Computed values

compound  space group  method  result
DySrF5  C2/c, #15  r²SCAN  nearest-neighbour bond length d(Dy–F) 2.24 Å; nearest-neighbour bond length d(Sr–F) 2.53 Å
IrRb2Cl6  Fm-3m, #225  r²SCAN+rVV10  nearest-neighbour bond length d(Ir–Cl) 2.33 Å; nearest-neighbour bond length d(Rb–Cl) 3.45 Å
Li4Sc3USe8  R-3m  r²SCAN  nearest-neighbour bond length d(Li–Se) 2.71 Å; nearest-neighbour bond length d(Sc–Se) 2.74 Å; nearest-neighbour bond length d(U–Se) 2.86 Å
NiPt3  Pmmn  r²SCAN  minimum Pt–Pt interatomic distance 2.65 Å; nearest-neighbour bond length d(Ni–Pt) 2.68 Å
CoTi6P2  P-62m, #189  r²SCAN  nearest-neighbour bond length d(Ti–Co) 2.38 Å; nearest-neighbour bond length d(Ti–P) 2.59 Å
Mg7Al  Fm-3m  r²SCAN  nearest-neighbour bond length d(Mg–Al) 3.13 Å; minimum Mg–Mg interatomic distance 3.13 Å
In2NbHf  P4/mmm, #123  r²SCAN  nearest-neighbour bond length d(Hf–Nb) 3.00 Å; minimum In–In interatomic distance 3.00 Å
C11H12N2O9  P-1  r²SCAN+rVV10  nearest-neighbour bond length d(H–O) 1.02 Å; nearest-neighbour bond length d(C–H) 1.08 Å; nearest-neighbour bond length d(O–N) 1.23 Å; nearest-neighbour bond length d(C–O) 1.24 Å; minimum C–C interatomic distance 1.38 Å
Y6GaTe3Se2  C2/m  r²SCAN+rVV10  nearest-neighbour bond length d(Y–Ga) 2.82 Å; nearest-neighbour bond length d(Y–Se) 2.91 Å; nearest-neighbour bond length d(Y–Te) 3.09 Å
Pd4RhLa2Sb3  P-4m2, #115  r²SCAN  nearest-neighbour bond length d(Pd–Sb) 2.57 Å; nearest-neighbour bond length d(Rh–Pd) 2.70 Å; nearest-neighbour bond length d(La–Pd) 3.28 Å
DyCdInCl6  P-31c  r²SCAN+rVV10  nearest-neighbour bond length d(Cd–Cl) 2.63 Å; nearest-neighbour bond length d(Dy–Cl) 2.64 Å; nearest-neighbour bond length d(In–Cl) 3.13 Å
Sn3PS4Cl3  R3  r²SCAN+rVV10  nearest-neighbour bond length d(P–S) 2.03 Å; nearest-neighbour bond length d(Sn–Cl) 2.50 Å
La2MnIr2  Immm  r²SCAN  nearest-neighbour bond length d(Mn–Ir) 2.60 Å; nearest-neighbour bond length d(La–Ir) 3.06 Å
Mo8V3Ta  Cmmm, #65  r²SCAN  nearest-neighbour bond length d(V–Mo) 2.60 Å; minimum Mo–Mo interatomic distance 2.70 Å; nearest-neighbour bond length d(Ta–Mo) 2.74 Å
Ta2CoAs  P21/m  r²SCAN  nearest-neighbour bond length d(Co–As) 2.34 Å; nearest-neighbour bond length d(Ta–Co) 2.51 Å
Tl2PtC4N4  P21/c, #14  r²SCAN  nearest-neighbour bond length d(C–N) 1.16 Å; nearest-neighbour bond length d(Pt–C) 1.98 Å; nearest-neighbour bond length d(Tl–N) 2.80 Å
PdCoLa4  C2/c, #15  r²SCAN  nearest-neighbour bond length d(La–Co) 2.68 Å; nearest-neighbour bond length d(La–Pd) 2.90 Å
GdNdS3  Cmcm, #63  r²SCAN  nearest-neighbour bond length d(Gd–S) 2.69 Å; nearest-neighbour bond length d(Nd–S) 2.79 Å
GaInBa4  P4/mmm, #123  r²SCAN+rVV10  nearest-neighbour bond length d(Ba–Ga) 3.48 Å; nearest-neighbour bond length d(Ba–In) 3.60 Å
C10H10N6O  C2/c, #15  r²SCAN+rVV10  nearest-neighbour bond length d(H–O) 0.98 Å; nearest-neighbour bond length d(C–H) 1.08 Å; nearest-neighbour bond length d(C–N) 1.31 Å; minimum C–C interatomic distance 1.39 Å
Hf6GeAs3P2  C2/m, #12  r²SCAN  nearest-neighbour bond length d(Hf–P) 2.56 Å; nearest-neighbour bond length d(Hf–Ge) 2.66 Å; nearest-neighbour bond length d(Hf–As) 2.69 Å
AlCo2Nb2Sb  I-42d, #122  r²SCAN  nearest-neighbour bond length d(Nb–Co) 2.46 Å; nearest-neighbour bond length d(Co–Al) 2.51 Å; nearest-neighbour bond length d(Co–Sb) 2.54 Å
Y2CuGe3  Fmmm  r²SCAN  nearest-neighbour bond length d(Cu–Ge) 2.28 Å; nearest-neighbour bond length d(Y–Ge) 3.10 Å
C30H36N2O2  P-1, #2  r²SCAN+rVV10  nearest-neighbour bond length d(H–N) 1.02 Å; nearest-neighbour bond length d(C–H) 1.08 Å; nearest-neighbour bond length d(C–O) 1.24 Å; minimum C–C interatomic distance 1.38 Å